Relaxed structures from a DFT study of Ir on Mg's site in Mg3CdTe4 (P-43m)

They can include metastable forms and reference structures, such as a clean host or a free molecule. Learned potentials proposed many of the starting structures, and made any amorphous part.

A periodic cell (Cd6IrMg17Te24, charge +1), relaxed in r2SCAN+rVV10 with forces of up to 0.13 eV/Å left:
48
Lattice="6.4584 -6.4584 6.4584 6.4584 -6.4584 -6.4584 6.4584 12.9167 0" pbc="T T T"
Cd 6.413 -6.397 -6.317
Te 8.076 1.643 -4.779
Te 11.272 4.798 -4.777
Te 8.194 -4.889 -4.579
Ir 6.455 -3.249 -3.553
Mg 9.681 -0.058 -3.302
Mg 9.674 6.506 -3.302
Mg 12.936 3.164 -3.24
Mg 9.844 -6.624 -3.123
Te 4.981 -4.589 -1.886
Te 7.911 -1.883 -1.892
Te 14.565 -1.651 -1.66
Te 11.244 1.575 -1.665
Te 8.111 4.868 -1.67
Te 11.272 -11.254 -1.551
Te 11.371 -4.923 -1.579
Te 4.794 1.675 -1.602
Te 14.564 4.768 -1.606
Cd 6.453 -6.393 -0.146
Mg 9.661 -3.325 -0.096
Mg 3.233 -3.147 -0.094
Cd 6.449 -0.086 -0.145
Mg 16.133 -3.239 0.005
Cd 12.887 -0.048 -0.03
Mg 9.676 3.223 -0.04
Cd 6.471 6.488 -0.03
Mg 3.246 3.244 0.1
Mg 16.117 3.208 0.107
Cd 12.934 -6.549 0.151
Te 8.095 1.532 1.533
Te 11.258 4.915 1.531
Te 8.024 -4.796 1.584
Te 4.877 -1.682 1.582
Te 11.191 -1.675 1.564
Te 8.159 8.118 1.564
Te 14.449 1.639 1.65
Te 4.907 4.805 1.655
Te 11.173 -8.051 1.906
Mg 12.874 -3.18 3.218
Mg 9.654 -0.043 3.235
Mg 6.52 3.135 3.213
Mg 12.828 3.304 3.207
Mg 9.698 6.488 3.235
Mg 9.516 -6.309 3.343
Mg 6.449 -3.24 3.269
Te 11.247 1.633 4.801
Te 8.079 -1.678 4.906
Te 14.439 4.9 4.874

A periodic cell (Cd6IrMg17Te24, charge +1, atomic moments summing to 1.4 μB), relaxed in r2SCAN+rVV10 with forces of up to 0.13 eV/Å left:
48
Lattice="6.4584 -6.4584 6.4584 6.4584 -6.4584 -6.4584 6.4584 12.9167 0" pbc="T T T"
Cd 12.865 6.482 -6.378
Te 11.351 -1.643 -4.799
Te 8.084 1.673 -4.803
Te 11.292 4.776 -4.798
Te 8.039 -4.806 -4.603
Mg 9.764 0.059 -3.314
Mg 9.616 6.395 -3.312
Mg 9.765 -6.552 -3.169
Ir 6.462 -3.231 -3.217
Mg 12.979 3.199 -3.229
Te 4.875 -4.794 -1.84
Te 8.045 -1.663 -1.841
Te 14.576 -1.632 -1.656
Te 11.294 -11.254 -1.59
Te 8.159 -8.15 -1.581
Te 11.343 -4.896 -1.609
Te 11.303 1.633 -1.64
Te 4.765 1.686 -1.58
Te 8.078 4.812 -1.645
Cd 6.474 -6.46 -0.082
Mg 9.674 -3.275 -0.097
Mg 3.245 -3.191 -0.094
Cd 6.448 -0.006 -0.079
Mg 16.149 -3.235 -0.02
Cd 12.914 -0.03 -0.021
Mg 9.689 3.224 -0.019
Cd 6.473 6.476 -0.02
Cd 12.971 -6.497 0.082
Mg 16.183 3.186 0.121
Mg 3.2 3.267 0.118
Te 8.071 -4.811 1.574
Te 4.85 -1.653 1.572
Te 11.227 -1.663 1.566
Te 8.116 1.567 1.582
Te 11.264 4.886 1.578
Te 8.152 8.112 1.571
Te 14.486 1.636 1.657
Te 11.34 -8.116 1.866
Mg 6.46 -3.231 3.226
Mg 12.857 -3.208 3.225
Mg 9.687 -0.044 3.23
Mg 6.518 3.17 3.227
Mg 12.861 3.282 3.223
Mg 9.697 6.496 3.232
Mg 9.613 -6.369 3.296
Te 8.035 -8.032 4.848
Te 11.269 1.623 4.804
Te 8.087 -1.668 4.865

A periodic cell (Cd6IrMg17Te24, charge +3), relaxed in r2SCAN+rVV10 with forces of up to 0.16 eV/Å left:
48
Lattice="6.4584 -6.4584 6.4584 6.4584 -6.4584 -6.4584 6.4584 12.9167 0" pbc="T T T"
Te 8.059 1.659 -4.764
Te 11.295 4.799 -4.761
Te 7.899 -4.694 -4.687
Mg 9.751 0.024 -3.343
Mg 9.618 6.444 -3.335
Ir 6.44 -3.217 -3.204
Mg 12.939 3.147 -3.231
Mg 9.693 -6.491 -3.131
Te 7.92 -1.743 -1.751
Te 11.265 -11.257 -1.651
Te 4.981 -4.705 -1.742
Te 11.3 -4.859 -1.617
Te 14.573 -1.651 -1.626
Te 11.266 1.584 -1.646
Te 4.788 1.683 -1.615
Te 14.562 4.78 -1.615
Te 8.107 4.868 -1.648
Mg 9.682 3.223 -0.063
Cd 13.065 -6.4 -0.043
Mg 9.729 -3.314 0.03
Mg 16.14 -3.233 0.024
Mg 3.164 -3.132 0.026
Cd 19.201 -0.051 -0.037
Cd 12.924 -0.028 -0.029
Mg 16.107 3.122 0.014
Mg 3.243 3.345 0.008
Cd 6.45 6.472 -0.027
Cd 6.35 0.082 0.053
Cd 13.003 6.364 0.063
Te 8.095 -4.842 1.632
Te 4.79 -1.607 1.639
Te 11.235 -1.619 1.59
Te 8.126 1.597 1.579
Te 11.23 4.854 1.584
Te 8.124 8.08 1.583
Te 14.478 1.667 1.66
Te 4.881 4.788 1.658
Te 11.438 -8.205 1.766
Mg 6.445 -3.224 3.216
Mg 12.879 -3.147 3.233
Mg 9.705 0.014 3.227
Mg 6.527 3.183 3.233
Mg 12.831 3.27 3.238
Mg 9.658 6.453 3.226
Mg 9.652 -6.413 3.325
Te 8.047 -8.048 4.84
Te 8.085 -1.647 4.801
Te 11.256 1.643 4.842

A periodic cell (Cd6IrMg17Te24, charge -1, atomic moments summing to 1.5 μB), relaxed in r2SCAN+rVV10 with forces of up to 0.13 eV/Å left:
48
Lattice="6.4584 -6.4584 6.4584 6.4584 -6.4584 -6.4584 6.4584 12.9167 0" pbc="T T T"
Cd 6.54 -6.362 -6.374
Te 11.311 4.804 -4.856
Te 11.3 -1.633 -4.832
Te 7.958 -4.665 -4.646
Mg 9.655 -6.408 -3.282
Mg 9.736 0.074 -3.276
Mg 9.646 6.379 -3.276
Mg 12.978 3.263 -3.232
Ir 6.458 -3.235 -2.934
Te 8.15 -1.589 -1.754
Te 14.56 -1.627 -1.656
Te 11.231 8.036 -1.747
Te 8.164 -8.094 -1.612
Te 11.302 -4.865 -1.628
Te 4.759 1.626 -1.605
Te 11.323 1.675 -1.64
Te 8.06 4.773 -1.646
Cd 6.432 -6.423 -0.09
Mg 3.275 -3.235 -0.082
Mg 9.646 -3.23 -0.084
Cd 6.494 -0.051 -0.093
Mg 16.147 -3.233 -0.017
Cd 12.907 -0.01 -0.005
Mg 9.689 3.225 0.009
Cd 6.477 6.458 -0.009
Mg 9.766 -9.674 0.072
Cd 12.839 -6.562 0.085
Mg 3.154 3.211 0.071
Te 8.098 -4.84 1.597
Te 14.526 -4.811 1.604
Te 11.255 -1.656 1.605
Te 4.823 -1.622 1.594
Te 8.083 1.614 1.616
Te 14.539 1.627 1.627
Te 11.294 4.835 1.619
Te 8.123 8.106 1.603
Te 11.419 -8.257 1.813
Mg 9.724 -6.513 3.179
Mg 12.857 -3.273 3.229
Mg 6.461 -3.23 3.202
Mg 9.671 -0.023 3.218
Mg 6.457 3.207 3.232
Mg 12.922 3.244 3.233
Mg 9.71 6.478 3.219
Te 8.077 -8.06 4.832
Te 4.844 -4.822 4.83
Te 8.079 -1.638 4.829
Te 11.281 1.62 4.805

A periodic cell (Cd6IrMg17Te24, charge -3), relaxed in r2SCAN+rVV10 with forces of up to 0.16 eV/Å left:
48
Lattice="6.4584 -6.4584 6.4584 6.4584 -6.4584 -6.4584 6.4584 12.9167 0" pbc="T T T"
Te 11.32 4.845 -4.869
Te 8.009 -4.732 -4.761
Te 11.239 -1.636 -4.843
Mg 9.613 -6.414 -3.324
Ir 6.51 -3.27 -3.247
Mg 12.878 -3.202 -3.233
Mg 9.589 -0.059 -3.177
Mg 6.471 3.168 -3.231
Mg 12.926 3.267 -3.23
Mg 9.808 6.503 -3.173
Te 4.968 -4.722 -1.76
Te 7.992 -1.761 -1.756
Te 11.215 -4.769 -1.694
Te 1.725 -1.711 -1.699
Te 8.119 4.808 -1.65
Te 8.093 -8.074 -1.633
Te 14.55 -1.637 -1.622
Te 4.839 1.592 -1.642
Te 11.278 1.631 -1.647
Mg 3.348 -3.312 -0.057
Cd 6.59 -0.082 -0.066
Cd 12.797 6.511 -0.055
Mg 9.775 -9.592 0.017
Cd 12.699 -6.528 -0.005
Mg 9.593 -3.173 -0.05
Mg 16.152 -3.243 0.036
Cd 0.205 0.031 -0.022
Cd 12.922 0.019 0.023
Mg 3.168 3.135 -0.003
Mg 9.698 3.222 0.025
Cd 6.47 6.419 0.018
Te 8.099 -4.854 1.621
Te 14.527 -4.872 1.586
Te 4.834 -1.629 1.619
Te 11.294 -1.645 1.641
Te 14.615 1.617 1.612
Te 8.101 8.084 1.638
Te 11.428 -8.249 1.743
Te 8.1 1.667 1.682
Te 11.288 4.773 1.693
Mg 9.788 -6.532 3.114
Mg 6.469 -3.24 3.197
Mg 9.676 -0.023 3.242
Mg 12.977 3.179 3.225
Mg 9.711 6.467 3.251
Te 4.849 -4.835 4.833
Te 8.078 -1.631 4.83
Te 11.298 1.618 4.831

A periodic cell (Cd6IrMg17Te24, charge -2, atomic moments summing to 0.7 μB), relaxed in r2SCAN+rVV10 with forces of up to 0.15 eV/Å left:
48
Lattice="6.4584 -6.4584 6.4584 6.4584 -6.4584 -6.4584 6.4584 12.9167 0" pbc="T T T"
Te 8.045 -4.778 -4.79
Te 11.271 -1.638 -4.82
Te 11.315 4.817 -4.843
Mg 9.661 -6.438 -3.304
Ir 6.589 -3.339 -3.173
Mg 12.888 -3.239 -3.205
Mg 9.649 -0.007 -3.205
Mg 12.956 3.259 -3.216
Mg 9.736 6.455 -3.21
Te 4.854 -4.74 -1.774
Te 8.005 -1.657 -1.762
Te 8.083 4.795 -1.655
Te 8.151 -8.098 -1.61
Te 11.262 -4.847 -1.629
Te 14.562 -1.636 -1.636
Te 4.805 1.624 -1.645
Te 11.291 1.653 -1.64
Cd 6.4 -6.376 -0.137
Mg 3.295 -3.267 -0.061
Mg 9.59 -3.188 -0.104
Cd 6.542 -0.029 -0.064
Mg 16.162 -3.239 0.009
Cd 0.136 0.002 0.006
Cd 12.903 -0.007 0.001
Mg 3.19 3.18 0.021
Mg 9.692 3.236 0.016
Cd 6.474 6.435 0.012
Mg 9.791 -9.654 0.072
Cd 12.787 -6.568 0.085
Te 8.099 -4.846 1.595
Te 14.54 -4.839 1.597
Te 11.248 -1.655 1.608
Te 4.845 -1.636 1.601
Te 14.57 1.601 1.61
Te 11.31 4.842 1.614
Te 8.109 8.093 1.632
Te 8.102 1.661 1.667
Te 11.435 -8.278 1.823
Mg 9.757 -6.515 3.144
Mg 12.892 -3.27 3.206
Mg 6.47 -3.244 3.202
Mg 9.672 -0.021 3.237
Mg 12.943 3.213 3.191
Mg 9.716 6.467 3.233
Te 4.853 -4.84 4.837
Te 8.075 -1.636 4.836
Te 11.3 1.622 4.811
Te 14.589 4.782 4.761

A periodic cell (Cd6IrMg17Te24, atomic moments summing to 2.2 μB), relaxed in r2SCAN+rVV10 with forces of up to 0.14 eV/Å left:
48
Lattice="6.4584 -6.4584 6.4584 6.4584 -6.4584 -6.4584 6.4584 12.9167 0" pbc="T T T"
Cd 6.45 -6.441 -6.446
Te 8.01 -4.768 -4.757
Te 11.291 -1.643 -4.827
Te 8.069 1.633 -4.823
Te 11.284 4.811 -4.828
Mg 9.654 -0.031 -3.256
Mg 9.702 6.473 -3.254
Mg 9.65 -6.455 -3.22
Ir 6.448 -3.234 -3.233
Mg 12.921 3.208 -3.237
Te 4.89 -4.764 -1.705
Te 8.011 -1.709 -1.705
Te 14.548 -1.649 -1.65
Te 11.262 1.603 -1.659
Te 8.097 4.834 -1.661
Te 11.277 -4.851 -1.63
Te 4.797 1.642 -1.616
Te 14.555 4.796 -1.62
Cd 6.449 -6.451 -0.034
Cd 12.907 -6.489 0.014
Mg 9.649 -3.262 -0.028
Mg 3.246 -3.213 -0.032
Mg 16.135 -3.239 0.001
Cd 6.446 -0.031 -0.033
Cd 12.904 -0.018 -0.017
Mg 3.195 3.239 0.025
Mg 9.676 3.217 -0.027
Mg 16.16 3.206 0.025
Cd 6.457 6.456 -0.017
Te 8.09 -4.853 1.635
Te 11.25 -1.652 1.602
Te 4.803 -1.623 1.636
Te 8.087 1.609 1.602
Te 14.525 1.627 1.631
Te 11.263 4.829 1.602
Te 8.106 8.095 1.6
Te 11.346 -8.162 1.696
Mg 9.704 -6.479 3.238
Mg 6.449 -3.236 3.217
Mg 12.888 -3.225 3.226
Mg 9.679 -0.013 3.213
Mg 6.458 3.198 3.219
Mg 12.892 3.24 3.217
Mg 9.677 6.456 3.215
Te 8.083 -1.64 4.816
Te 11.267 1.628 4.813
Te 14.531 4.833 4.824
Te 11.273 8.087 4.815

A periodic cell (Cd6IrMg17Te24, charge +2, atomic moments summing to 0.7 μB), relaxed in r2SCAN+rVV10 with forces of up to 0.15 eV/Å left:
48
Lattice="6.4584 -6.4584 6.4584 6.4584 -6.4584 -6.4584 6.4584 12.9167 0" pbc="T T T"
Te 8.072 1.645 -4.78
Te 11.277 4.797 -4.778
Te 8.074 -4.781 -4.646
Ir 6.449 -3.247 -3.342
Mg 9.726 -0.019 -3.335
Mg 9.629 6.468 -3.333
Mg 12.928 3.158 -3.238
Mg 9.777 -6.558 -3.142
Te 4.936 -4.65 -1.804
Te 7.952 -1.82 -1.816
Te 14.569 -1.651 -1.651
Te 11.251 1.579 -1.659
Te 8.107 4.863 -1.667
Te 11.268 -11.256 -1.602
Te 11.348 -4.905 -1.603
Te 4.8 1.662 -1.622
Te 14.559 4.783 -1.623
Cd 6.489 -6.463 -0.055
Cd 6.412 -0.017 -0.056
Mg 9.675 3.221 -0.055
Mg 9.71 -3.333 -0.034
Mg 16.135 -3.24 0.002
Mg 3.18 -3.14 -0.029
Cd 12.897 -0.046 -0.038
Mg 16.093 3.159 0.047
Mg 3.268 3.288 0.042
Cd 6.462 6.482 -0.038
Cd 12.999 -6.499 0.063
Cd 19.268 0.013 0.058
Te 8.112 1.555 1.549
Te 11.241 4.888 1.547
Te 8.061 -4.824 1.601
Te 4.838 -1.652 1.599
Te 11.217 -1.658 1.574
Te 14.448 1.649 1.645
Te 8.131 8.099 1.577
Te 4.906 4.794 1.65
Te 11.288 -8.153 1.83
Mg 6.449 -3.238 3.241
Mg 12.882 -3.173 3.218
Mg 9.676 -0.03 3.227
Mg 6.532 3.152 3.219
Mg 12.819 3.287 3.213
Mg 9.68 6.474 3.226
Mg 9.58 -6.375 3.325
Te 11.248 1.632 4.81
Te 8.087 -1.675 4.854
Te 14.461 4.883 4.854

A periodic cell (Cd6IrMg17Te24, charge +2, atomic moments summing to 0.7 μB), relaxed in r2SCAN+rVV10 with forces of up to 0.16 eV/Å left:
48
Lattice="6.4584 -6.4584 6.4584 6.4584 -6.4584 -6.4584 6.4584 12.9167 0" pbc="T T T"
Te 11.268 -1.639 -4.794
Te 8.044 1.709 -4.785
Te 11.321 4.723 -4.793
Te 7.873 -4.81 -4.626
Mg 9.679 0.053 -3.307
Mg 9.656 6.352 -3.323
Ir 6.413 -3.232 -3.206
Mg 12.976 3.114 -3.223
Mg 9.655 -6.548 -3.108
Te 5.012 -4.86 -1.782
Te 7.848 -1.632 -1.782
Te 11.237 -4.836 -1.638
Te 14.549 -1.652 -1.646
Te 1.652 -1.634 -1.645
Te 11.263 1.587 -1.636
Te 4.706 1.738 -1.568
Te 14.607 4.686 -1.551
Te 8.08 4.825 -1.638
Mg 3.267 -3.228 -0.059
Mg 9.608 -3.248 -0.062
Cd 13.006 -6.356 -0.039
Mg 16.138 -3.245 -0.02
Cd 12.916 -0.032 -0.013
Cd 6.291 0.094 0.043
Mg 9.67 3.207 -0.031
Cd 12.997 6.327 0.041
Cd 6.435 6.452 -0.017
Mg 16.233 3.116 0.112
Mg 3.106 3.316 0.107
Te 8.072 -4.831 1.606
Te 4.763 -1.635 1.635
Te 11.195 -1.642 1.56
Te 8.077 1.596 1.595
Te 11.247 4.812 1.613
Te 8.155 8.061 1.558
Te 14.533 1.607 1.671
Te 11.46 -8.098 1.793
Mg 6.432 -3.231 3.218
Mg 12.823 -3.162 3.24
Mg 9.675 -0.01 3.213
Mg 6.466 3.203 3.218
Mg 12.883 3.228 3.233
Mg 9.677 6.446 3.23
Mg 9.658 -6.38 3.294
Te 4.847 -4.847 4.835
Te 8.049 -1.63 4.82
Te 11.26 1.614 4.812
Cd 12.828 6.348 6.435

A periodic cell (Cd6IrMg17Te24, charge -1, atomic moments summing to 1.5 μB), relaxed in r2SCAN+rVV10 with forces of up to 0.13 eV/Å left:
48
Lattice="6.4584 -6.4584 6.4584 6.4584 -6.4584 -6.4584 6.4584 12.9167 0" pbc="T T T"
Cd 6.529 -6.34 -6.377
Te 11.301 -1.622 -4.834
Te 8.076 1.63 -4.823
Te 11.298 4.842 -4.841
Te 7.948 -4.636 -4.662
Mg 9.627 -6.361 -3.254
Mg 12.918 -3.219 -3.209
Mg 9.709 0.022 -3.238
Mg 6.472 3.224 -3.185
Mg 12.956 3.27 -3.249
Mg 9.742 6.512 -3.235
Ir 6.548 -2.995 -3.067
Te 4.918 -4.687 -1.794
Te 8.104 -8.054 -1.631
Te 11.302 -4.832 -1.61
Te 1.63 -1.583 -1.604
Te 8.209 -1.593 -1.573
Te 14.567 -1.611 -1.632
Te 4.8 1.643 -1.603
Te 11.319 1.666 -1.648
Te 8.136 4.85 -1.642
Cd 6.413 -6.345 -0.096
Mg 3.3 -3.216 -0.07
Mg 9.7 -9.665 -0.002
Mg 9.722 -3.238 0.043
Mg 16.145 -3.223 0.017
Cd 6.479 -0.019 -0.024
Cd 12.921 0.019 0.01
Mg 9.713 3.243 0.004
Cd 6.482 6.474 -0.011
Cd 12.846 -6.543 0.074
Mg 3.165 3.218 0.06
Te 8.097 -4.835 1.643
Te 4.801 -1.587 1.641
Te 8.099 1.66 1.635
Te 14.547 1.659 1.64
Te 11.311 4.868 1.604
Te 8.133 8.121 1.601
Te 11.328 -8.233 1.72
Te 11.315 -1.618 1.674
Mg 9.733 -6.499 3.207
Mg 6.457 -3.204 3.217
Mg 9.685 0.02 3.235
Mg 12.935 3.288 3.234
Mg 9.707 6.477 3.214
Te 4.833 -4.813 4.818
Te 8.094 -1.617 4.83
Te 11.294 1.662 4.82

A periodic cell (Cd6IrMg17Te24, charge -1, atomic moments summing to 1.5 μB), relaxed in r2SCAN+rVV10 with forces of up to 0.15 eV/Å left:
48
Lattice="6.4584 -6.4584 6.4584 6.4584 -6.4584 -6.4584 6.4584 12.9167 0" pbc="T T T"
Te 11.357 4.854 -4.873
Te 7.98 -4.619 -4.744
Mg 9.616 -6.359 -3.305
Mg 9.631 0.009 -3.271
Mg 9.748 6.472 -3.269
Mg 12.954 3.246 -3.246
Ir 6.274 -3.31 -3.137
Te 7.974 -1.694 -1.836
Te 11.264 -4.767 -1.699
Te 1.701 -1.6 -1.663
Te 14.578 -1.619 -1.684
Te 11.285 1.638 -1.685
Te 8.107 4.836 -1.694
Te 8.162 -8.097 -1.649
Te 4.812 1.688 -1.637
Te 11.3 8.021 -1.588
Cd 12.892 -6.416 -0.057
Mg 9.602 -3.167 -0.119
Cd 6.505 -0.034 -0.118
Mg 9.819 -9.633 0.018
Cd 6.516 -6.488 0.002
Mg 3.295 -3.212 -0.033
Mg 16.191 -3.19 -0.027
Cd 12.952 0.033 -0.043
Cd 0.132 0.092 0.013
Mg 9.704 3.247 -0.045
Mg 3.173 3.269 -0.002
Cd 6.5 6.469 -0.029
Te 11.265 -1.609 1.544
Te 8.14 -4.81 1.612
Te 14.556 -4.76 1.579
Te 4.823 -1.562 1.608
Te 8.089 1.652 1.567
Te 14.607 1.661 1.594
Te 11.31 4.798 1.627
Te 4.828 4.873 1.591
Te 8.129 8.11 1.607
Te 11.473 -8.113 1.663
Mg 9.798 -6.469 3.166
Mg 6.472 -3.192 3.173
Mg 12.887 -3.2 3.181
Mg 9.71 0.041 3.164
Mg 12.981 3.241 3.223
Mg 6.456 3.256 3.169
Mg 9.735 6.479 3.199
Te 4.878 -4.813 4.792
Te 8.109 -1.577 4.756
Te 11.316 1.649 4.792

A periodic cell (Cd12IrMg35Te48, charge +1, atomic moments summing to 1.4 μB), relaxed in r2SCAN+rVV10:
96
Lattice="6.4584 12.9167 6.4584 6.4584 6.4584 -12.9167 -6.4584 12.9167 -6.4584" pbc="T T T"
Te 1.563 21.06 -17.502
Mg 3.237 12.885 -16.107
Mg 3.272 19.324 -16.034
Te 4.836 14.515 -14.5
Te 1.624 17.7 -14.521
Te 4.833 27.461 -14.533
Mg 3.213 22.596 -12.966
Cd -0.004 12.901 -12.889
Mg 3.233 16.127 -12.875
Cd 0.006 19.389 -12.948
Cd 6.47 25.82 -12.9
Cd 6.446 6.475 -12.832
Mg 3.24 9.651 -12.824
Cd 6.474 12.911 -12.837
Te 8.096 14.593 -11.267
Te -1.649 17.776 -11.298
Te 4.82 17.759 -11.28
Te 1.614 21.036 -11.318
Te 8.112 21.022 -11.25
Te 4.804 24.178 -11.303
Te 1.616 14.547 -11.243
Te 8.102 27.439 -11.245
Te 4.892 11.227 -11.074
Ir 6.454 9.687 -9.664
Mg -0.033 16.168 -9.662
Mg 6.459 16.189 -9.676
Mg 3.214 19.399 -9.706
Mg 9.707 19.393 -9.651
Mg 6.464 22.614 -9.668
Mg 3.229 25.81 -9.685
Mg 6.455 29.02 -9.665
Mg -3.235 12.931 -9.646
Mg 3.18 12.955 -9.597
Te 4.897 8.121 -8.288
Te 8.029 11.235 -8.283
Te 1.595 11.281 -8.07
Te 4.822 14.588 -8.09
Te 1.633 17.758 -8.099
Te 8.099 17.759 -8.074
Te 4.802 21.027 -8.097
Te 1.629 24.197 -8.082
Te 4.815 27.441 -8.075
Te -1.681 14.585 -8.021
Te 11.302 21.028 -8.023
Te 8.124 24.174 -8.023
Mg 3.251 9.696 -6.514
Cd 6.436 12.904 -6.512
Mg 9.677 16.133 -6.465
Cd 0.028 19.41 -6.457
Cd 6.424 19.378 -6.472
Mg -3.234 9.674 -6.414
Cd -0.018 12.933 -6.42
Mg -3.251 16.192 -6.357
Mg 3.22 16.174 -6.443
Mg 3.224 22.614 -6.44
Mg 3.227 29.048 -6.446
Te 1.673 8.087 -4.854
Te 4.841 11.258 -4.864
Te 8.093 14.499 -4.86
Te -1.638 11.277 -4.787
Te 1.651 14.551 -4.818
Te 4.826 17.744 -4.807
Te 11.284 17.698 -4.809
Te -1.587 17.756 -4.804
Te 1.639 21.03 -4.788
Te 8.049 21 -4.798
Te 4.803 24.208 -4.789
Mg 9.634 19.311 -3.292
Mg -3.178 19.433 -3.289
Mg 0.007 3.225 -3.199
Mg 3.218 6.458 -3.197
Mg 0.02 9.658 -3.213
Mg 6.458 9.69 -3.22
Mg 3.247 12.899 -3.246
Mg 0.036 16.145 -3.21
Mg 6.461 16.116 -3.248
Mg 3.229 19.375 -3.211
Mg 0.01 22.632 -3.191
Mg 6.418 22.599 -3.203
Te 1.623 4.818 -1.575
Te 4.819 8.102 -1.624
Te 1.642 11.283 -1.641
Te 4.828 14.538 -1.642
Te -1.602 14.557 -1.617
Te 1.652 17.735 -1.612
Te 8.09 17.72 -1.63
Te 4.809 21.003 -1.599
Te 1.635 24.235 -1.554
Mg 3.246 9.719 0.007
Cd 0.035 12.921 0.027
Cd 6.463 12.923 0.012
Mg 3.249 16.134 0.012
Cd 6.454 19.359 0.012
Te 4.834 11.298 1.665
Te 8.095 14.553 1.661
Te 4.836 17.727 1.661

A periodic cell (Cd12IrMg35Te48, charge +3), relaxed in r2SCAN+rVV10:
96
Lattice="6.4584 12.9167 6.4584 6.4584 6.4584 -12.9167 -6.4584 12.9167 -6.4584" pbc="T T T"
Te 1.444 21.121 -17.648
Mg 3.246 19.349 -16.074
Te 1.622 17.706 -14.571
Te 4.783 27.419 -14.539
Mg 3.245 16.138 -12.901
Cd 0.112 19.317 -12.855
Mg 3.266 22.52 -12.893
Te 1.659 14.511 -11.284
Te 8.095 14.597 -11.251
Te -1.639 17.751 -11.317
Te 4.809 17.774 -11.303
Te 1.62 21.035 -11.261
Te 4.803 24.195 -11.32
Te 5.044 11.161 -11.153
Ir 6.464 9.661 -9.682
Mg 0.006 16.138 -9.691
Mg 6.457 16.233 -9.691
Mg 3.24 19.382 -9.663
Mg 6.46 22.62 -9.685
Mg 3.225 25.792 -9.68
Mg 6.453 28.996 -9.691
Mg 3.209 12.944 -9.607
Mg -0.003 22.602 -9.623
Te 4.984 8.21 -8.207
Te 7.905 11.159 -8.227
Te 1.616 11.277 -8.112
Te -1.667 14.548 -8.083
Te 4.837 14.59 -8.124
Te 1.622 17.742 -8.101
Te 8.102 17.779 -8.081
Te 4.817 21.042 -8.094
Te 1.63 24.197 -8.072
Te 8.117 24.209 -8.055
Te 4.815 27.44 -8.101
Cd 12.757 19.293 -6.553
Cd 0.005 12.946 -6.452
Mg 9.659 16.135 -6.484
Mg -3.193 16.225 -6.491
Mg 3.231 16.185 -6.452
Cd 0.02 19.396 -6.457
Cd 6.433 19.396 -6.476
Mg 9.657 22.538 -6.477
Mg 3.229 29.048 -6.488
Mg 3.191 9.78 -6.431
Cd 6.339 12.991 -6.399
Mg 3.21 22.599 -6.44
Cd 6.432 25.819 -6.449
Te 1.649 8.094 -4.868
Te -1.664 11.318 -4.839
Te 4.838 11.26 -4.805
Te 1.667 14.548 -4.843
Te 8.109 14.509 -4.849
Te -1.616 17.718 -4.815
Te 11.274 17.705 -4.805
Te 4.844 17.755 -4.825
Te 1.619 21.015 -4.795
Te 8.073 21.042 -4.809
Te 4.798 24.206 -4.816
Mg 3.25 6.485 -3.253
Mg 0.002 9.707 -3.252
Mg -3.194 19.396 -3.322
Mg 9.646 19.357 -3.321
Mg 3.238 12.938 -3.212
Mg 0.054 16.14 -3.237
Mg 6.48 16.156 -3.25
Mg 3.225 19.369 -3.234
Mg -0.04 22.593 -3.22
Mg 6.402 22.611 -3.229
Mg 3.202 25.837 -3.241
Te 1.639 4.805 -1.674
Te 1.629 11.288 -1.652
Te -1.628 14.567 -1.67
Te 4.852 14.569 -1.652
Te -1.631 8.072 -1.633
Te 4.802 8.084 -1.614
Te 1.645 17.737 -1.641
Te 8.126 17.776 -1.645
Te 4.796 21.02 -1.637
Te 1.618 24.212 -1.609
Cd 0.16 6.565 -0.095
Mg 3.245 9.733 -0.007
Cd 0.017 12.929 -0.003
Cd 6.452 12.924 -0.006
Mg 3.238 16.142 -0.022
Cd 0.02 19.357 -0.007
Cd 6.435 19.386 -0.03
Mg 3.213 22.593 0.01
Te 4.824 11.302 1.647
Te 1.625 14.581 1.621
Te 8.102 14.558 1.613
Te 4.827 17.749 1.605
Te 1.64 20.988 1.637
Mg 3.198 12.931 3.194
Mg 6.458 16.149 3.157
Mg 3.236 19.347 3.217
Te 4.817 14.59 4.788
